DFT results

We ran ωB97M-V//PBE0-D3(BJ) on the gas-phase reaction Hf(OtBu)4 + NH3 → Hf(NH2)(OtBu)3 + tBuOH (remark: not checked against measurements; the saddle lies below the separated products; the barrier from the reactants' complex may be much higher) and found that its enthalpy of activation at 298 K (one step, relative to separated reactants) is 28.2 kJ/mol, its activation Gibbs energy ΔG‡ at 298 K and 1 bar for a single step, with separated reactants as the zero of energy is 90 kJ/mol, its activation Gibbs energy ΔG‡ at 500 K and 1 bar for a single step, with separated reactants as the zero of energy is 133 kJ/mol and its activation Gibbs energy ΔG‡ at 700 K and 1 bar for a single step, with separated reactants as the zero of energy is 174 kJ/mol. We ran transition-state theory on optB88-vdW//r2SCAN+rVV10 on the reaction C4H12NSi* + H2 → C4H13NSi + H* at a full inhibitor layer of bis(dimethylamino)dimethylsilane (bound by SiMe2(NMe2)2 + H* → SiC4H12N* + C2H7N; 2.3 per nm²) on hydroxylated monoclinic ZrO2(-111) facet bearing 4.5 bridging OH groups per square nanometer (10 Pa gas pressure, 1.33 nm² cell) (remark: r2SCAN+rVV10 missed its lab check on layers' densities and losses; a higher saddle may lie on the way) and found that its log10 of net reaction events per site per second at 150 °C, disregarding competing reactions is -20.1, its log10 of net reaction events per site per second at 250 °C, disregarding competing reactions is -15.8, its log10 of net reaction events per site per second at 350 °C, disregarding competing reactions is -13.0 and its log10 of net reaction events per site per second at 450 °C, disregarding competing reactions is -10.9. We ran HSE06 (partly with r2SCAN force constants) + T-matrix and Boltzmann transport on the point defect Al_i in bixbyite In2O3 [Ia-3, no. 206] (charge state +3, free-carrier scattering neglected) (remark: the same calculation in r2SCAN missed its lab check on dopants that give free carriers; the defect's scattering is probably a little low; rough, as it's largely extrapolated to long waves) and found that its phonon heat conductivity for 1 × 10²¹ defects per cubic centimeter at room temperature is 4.26 W m⁻¹ K⁻¹. When an O atom (bonded to 2 In and 1 Ga; to 2 In, 1 Ga and 1 Zn without the defect; 3.24 Å from the defect) at an O vacancy (charge +2; the missing O was bonded to 1 In and 3 Zn; nearest metals Zn at 1.9 Å, Zn at 2.1 Å, In at 2.6 Å, Zn at 2.9 Å and Ga at 3.3 Å) in a-InGaZnO4 (cooling rate 270 K/ps) is calculated with DFT (r2SCAN) (remark: not checked against measurements; a learned potential made the glass; includes a lasting rearrangement of the glass; without the cell's charged background, about 0.2 eV higher per unit of positive charge; with the core hole its sign may differ), the initial-state ΔBE(O 1s) vs. the O mean in the defect-free film is -0.50 eV and the initial-state chemical shift of the O 1s XPS binding energy from the same atom's defect-free value is -0.43 eV. We ran r2SCAN+rVV10 on CF2 on α-cristobalite SiO2(101) with 4.9 Si-CH3/nm² (undissociated, 0.61 molecules/nm²) (remark: not checked against measurements; at best metastable, as a reacted form is lower in r2SCAN+rVV10) and found that its binding energy to the surface (negative if bound) is -0.20 eV. We ran ωB97M-V//ωB97X-D3(BJ) on the gas-phase dissociation W(C6H6)(CO)2⁺ → W(CO)2 + C6H6⁺ (remark: not checked against measurements) and found that its reaction energy for dissociation at 0 K is 6.02 eV. We ran DFT (PBEsol) on a single Cu adatom on one layer of pseudomorphic Rh on Cu(111) (remark: the same calculation in r2SCAN+rVV10 missed its lab check on metal adatoms; the added element's arrangement is assumed) and found that its ΔE_ads from the free atom (negative = exothermic) is -3.220 eV. We ran r2SCAN+rVV10 on a W adatom on bare AlN(10-10) (remark: this method missed its lab check on barriers; assumes that the spin changes freely along the path) and found that its surface migration energy by the hopping mechanism, easiest direction is 0.383 eV. We ran ωB97M-V//r2SCAN+rVV10 on the reaction Ti* + 4 F* + 3 Hacac(g) → Ti vacancy + TiF(acac)3(g) + 3 HF(g) at a top Ti atom (originally bonded to 4 O and 2 F) on fluorinated anatase TiO2(101) (10.3 F nm⁻²) (periodic surface cell, 1.16 nm² in area) (remark: r2SCAN+rVV10 missed its lab check on which materials etch) and found that its overall ΔE per removed atom is 4.26 eV. We ran RPBE on MeSH adsorbed on bare Co(0001) (undissociated, 1.19 molecules/nm²) (remark: the same calculation in r2SCAN+rVV10 missed its lab check; at best metastable, as a reacted form is lower in r2SCAN+rVV10) and found that its binding energy to the surface (negative if bound) is -0.41 eV. When an isolated neutral Ca–Fe atom pair (lowest-energy spin-unrestricted solution found) is calculated with scalar-relativistic LDA (remark: unlike r2SCAN's), the net number of unpaired electrons at 1.4 Å is 0.00 and the net number of unpaired electrons at 2.2 Å is 2. We ran DFT-LDA on wz-ZnO with a cation-site Ca concentration of 8.33% ((0001) thin film under +1% biaxial strain, one quasirandom Zn44Ca4O48 supercell, monodomain state) (remark: not checked against measurements) and found that its piezoelectric modulus e33 is 1.66 C/m², its piezoelectric modulus e31 is -0.60 C/m², its piezoelectric modulus e15 is -0.46 C/m² and its clamped-film piezoelectric coefficient e31,f is -1.67 C/m². When N substituting for Ni in an off-center position in NiAl [Pm-3m, no. 221] is calculated with DFT (PBEsol) (remark: not checked against measurements), the formation energy relative to the most stable N site in the extreme Ni-rich limit, where a native defect has zero formation energy is 0.06 eV, the formation energy relative to the most stable N site in the extreme Al-rich limit, where a native defect has zero formation energy is 0.00 eV and the defect formation energy relative to the lowest-energy N site, with chemical potentials halfway between their extremes is 0.00 eV. When Ga-doped W(100) (one substitutional dopant, site 3.1 Å below the surface) is calculated with rev-vdW-DF2 (remark: this method missed its lab check on pure metals), the substitutional impurity formation energy (μ_Ga set by gaseous GaH3 minus 3/2 H2, μ_W by bulk solid W) is -0.80 eV and the segregation energy relative to the equivalent site 4.6 Å below the surface (negative if this site is favored) is -0.41 eV. We ran harmonic transition-state theory on r2SCAN+rVV10//rev-vdW-DF2 on the elementary step CH3* → CH2* + H* over Mo(110) in the presence of 5.3 preadsorbed CH3 species per nm² (slab area 1.12 × 10⁻¹⁴ cm² per cell) (remark: the same calculation in rev-vdW-DF2 missed its lab check on clean surfaces' barriers; the layer rearranges into a higher form than its reference, and a lower one may exist) and found that its log10 of the reverse rate coefficient in s⁻¹ per surface site at 300 °C, for unit coverages of the reacting species is 2.9. When Pca2₁ ZrO2 with 6.25% Mg on cation sites, compensated by vacancies on 3.12% of O sites (zero stress, one Zr30Mg2O62 special quasirandom structure (SQS)) is calculated with r2SCAN+rVV10, the average Bader charge of Mg is 1.77 e, the average Bader charge of Zr is 2.68 e and the average Bader charge of O is -1.36 e. We ran DD-RSH-CAM on the point defect Pd_i in GeSi3 [P-4m2, no. 115] (ordered phase of the alloy) and found that its nearest-neighbor Pd-Si distance (charge state 0) is 2.42 Å. When the reaction [C2H5S]* + Hf(NMe2)4 → NMe2* + [C2H5S]Hf(NMe2)3 (Hf(NMe2)4 = tetrakis(dimethylamido)hafnium) at a full inhibitor layer of diethyl sulfide (bound by Et2S → C2H5S* + C2H5*; 2.5 per nm²), less one molecule per cell, on bare Ru(0001) (1.57 nm² cell, gas at 10 Pa) is calculated with transition-state theory on r2SCAN+rVV10 (remark: not checked against measurements; no saddle was found; the products lie above the transition state; with estimated vibrations), the log10 of net reaction events per site per second at 150 °C, disregarding competing reactions is -12.4, the log10 of net reaction events per site per second at 250 °C, disregarding competing reactions is -9.5 and the log10 of net reaction events per site per second at 350 °C, disregarding competing reactions is -7.5. When the ligand-exchange pathway from MoO2Cl2 + Si2H6 to MoH(O)2Cl + SiH3SiH2Cl in the gas phase is calculated with r2SCAN-D4//ωB97X-D3(BJ) (remark: not checked against measurements), the activation enthalpy ΔH‡ at 298 K for the singlet pathway from isolated reactants is 106.7 kJ/mol. When a (001) superlattice of rutile TiO2 and GeO2 (5 and 1 cation planes in turn, stress-free, space group C2/m, the ideal rutile cell's axes a ≤ b) is calculated with PBEsol on r2SCAN+rVV10 geometries (remark: not checked against measurements), the average Born effective charge of Ti along the a axis is 6.02 e, the average Ti Born charge Z* parallel to b is 6.02 e, the mean Born effective charge Z*_cc of Ti is 7.24 e, the average Born effective charge of Ge along the a axis is 4.79 e, the average Ge Born charge Z* parallel to b is 4.79 e and the mean Born effective charge Z*_cc of Ge is 5.56 e. When the initial uptake of MoCl5 after the inhibitor imidazole (100 Pa; a layer with a one-molecule gap in each cell wherever it stays) on bare Mo(110) surface versus an amorphous Si3N4 surface with 4.3 NH2 per nm² and 4.3 NH per nm² (p_precursor = 10 Pa) is calculated with transition-state theory on optB88-vdW//r2SCAN+rVV10 (no better than guessing on published processes) (remark: r2SCAN+rVV10 missed its lab check on sticking probabilities; first steps on ideal surfaces, not a film's selectivity; one patch of a glass that a learned potential made; the slab has a lower form; this approach missed its lab check on selectivity; uptake on Mo(110) may be too high; uptake on Si3N4 is rough), the log10 of the ratio of the uptake rate on Mo(110) to that on Si3N4 at 250 °C is 0.0, the log10 of the ratio of the uptake rate on Mo(110) to that on Si3N4 at 400 °C is 0.0 and the log10 of the ratio of the uptake rate on Mo(110) to that on Si3N4 at 550 °C is 0.4. When the aqueous conversion of [Mn(NO3)(OH)(H2O)4] (octahedral, sextet, ligand bound by 1 O) to [Mn(NO3)(OH)(H2O)3] (octahedral, sextet, ligand bound by 2 O) (balanced by liquid water; ligand, in any protonation state: nitrate) is calculated with PBE0-D3(BJ)/SMD//B3LYP-D4 with no outer waters (remark: not checked against measurements), the ΔG° at 25 °C is -5.4 kJ/mol. We ran optB88-vdW//rev-vdW-DF2 on a (10-10)-oriented Ni2Al3 surface [P-3m1, no. 164] (outer planes as cut: Al/AlNi/AlNi/Al at depths of 0.0/1.2/2.3/3.5 Å, axes: 4.0 × 4.0 × 4.9 Å) (remark: not checked against measurements) and found that its surface energy per unit area (at mid-range chemical potentials) is 1.60 J/m^2. When the reaction F* + Hf(NMe2)4 → NMe2* + HfF(NMe2)3 (Hf(NMe2)4 = tetrakis(dimethylamido)hafnium) on a-Si3N4 with 4.3 F/nm² and 4.3 NH/nm² (1.16 nm² of surface per supercell) is calculated with HSE06-D3(BJ)//r2SCAN+rVV10 (remark: r2SCAN+rVV10 missed its lab check on barriers; its edge-sharing tetrahedra may be unusually reactive; one patch of a glass that a learned potential made; the slab has a lower form), the energy barrier with respect to the adsorbed state is 1.04 eV and the E_TS relative to the separated reactants is -0.46 eV. When Cl atom transfer from adsorbed AlClI to the Al-terminated Al3Ta(110) surface, leaving AlI* is calculated with harmonic transition-state theory on optB88-vdW//rev-vdW-DF2 (remark: the same calculation in rev-vdW-DF2 missed its lab check on barriers), the log10 of the forward rate constant in s⁻¹ at 200 °C is 7.3, the log10 of the forward rate constant in s⁻¹ at 300 °C is 8.2 and the log10 of the forward rate constant in s⁻¹ at 400 °C is 8.8. When a regular C-C bond with added 2 H near the interface of SiO2 on the polar faces of 4H-SiC (model 4) (at a depth of 1.1 Å in 4H-SiC, measured from interface 1 between its Si face (0001) and SiO2) is calculated with hybrid DFT (HSE06) (remark: one site in one model; shallow levels aren't counted; the defect moves or rebonds away from this site), the equilibrium charge state for E_F = E_VBM of 4H-SiC is 2 e and the equilibrium charge state at E_F = E_C in 4H-SiC is 0.00 e. We ran harmonic transition-state theory on optB88-vdW//rev-vdW-DF2 on SiFI3(ads) → SiFI2(ads) + I(ads) on Ni-terminated δ-Ni2Si(100) (axes b < a < c) (remark: the same calculation in rev-vdW-DF2 missed its lab check on barriers) and found that its log10 of the forward rate constant in s⁻¹ at 200 °C is 12.2, its log10 of the forward rate constant in s⁻¹ at 300 °C is 12.4, its log10 of the forward rate constant in s⁻¹ at 400 °C is 12.5, its log10 of the reverse rate coefficient in s⁻¹ per surface site at 300 °C, for unit coverages of the reacting species is -4.7 and its log10 of the reactive sticking coefficient at 300 °C is 0.0. We ran RPBE//rev-vdW-DF2 on the reaction (MeCp)* + O* → cyclo[C(CH2)CHCHCHCH]* + OH* on Rh(211) (remark: not checked against measurements) and found that its reaction energy E_rxn, non-interacting separate adsorbates is -0.14 eV. When an In atom (bonded to 5 O; 3.45 Å from the defect) at interstitial H (charge -1; as H on metal; nearest metals In at 1.7 Å, Ga at 2.9 Å, In at 3.0 Å, In at 3.4 Å and In at 3.4 Å) in amorphous multicomponent oxide with In, Ga and Zn cations in a mole ratio of 3:1:2 is calculated with DFT (r2SCAN) (remark: not checked against measurements; a learned potential made the glass; usually not the lowest form at this charge; without the cell's charged background, about 0.2 eV higher per unit of positive charge; with the core hole its sign may differ), the initial-state ΔBE(In 1s) vs. the In mean in the defect-free film is 0.00 eV and the initial-state chemical shift of the In 1s XPS binding energy from the same atom's defect-free value is 0.01 eV. We ran TASK on an O vacancy near the interface of SiO2 on GaN(1-100) (3.5 Å into the amorphous SiO2 from interface 2, at a site bonded to 2 Si) (remark: one site in one model; the same calculation in HSE06 missed its lab check) and found that its thermodynamic charge transition level ε(+2/0) referenced to the GaN valence band maximum is 1.47 eV. We ran r2SCAN-D4/SMD//B3LYP-D4 with 12 explicit outer waters on the protolytic equilibrium [ReO3F(H2O)2] ⇌ H⁺ + [ReO3F(OH)]⁻ + H2O in aqueous medium (remark: the same calculation in ωB97M-V/SMD missed its lab check; the method's mean absolute error on like measurements is 2.6 log units) and found that its pKa (25 °C) is 4.3. When CsCl-type RhAl with its (110) face coated by a thin layer of melt-quenched Si3N4 (overlayer of 49 atoms/nm², configurational average (n = 2), 100 Å² surface supercell) is calculated with PBEsol + Boltzmann transport (remark: the same calculation in r2SCAN missed its lab check on pure metals; a learned potential made the layer; a wider cell would probably scatter more), the 1 − p, with p the Fuchs specularity parameter (0 for specular reflection) is 0.589, the Δρ·d per surface, thick-film limit, averaged over current directions is 16.31 μΩ cm nm, the resistivity increase due to surface scattering times film thickness, per surface, for thick films carrying current along [001] is 20.64 μΩ cm nm and the resistivity increase due to surface scattering times film thickness, per surface, for thick films carrying current along [1-10] is 11.96 μΩ cm nm.